Calculated properties

* In2AlP2As (space group I-4m2), +1.6% biaxial strain in the (001) plane: LDA strain energy per atom 3.660 meV/atom, average in-plane stress (tensile positive) 1.485 GPa
* HfV2WO10 (space group P4): PBEsol+U computed E_g^dir 1.466 eV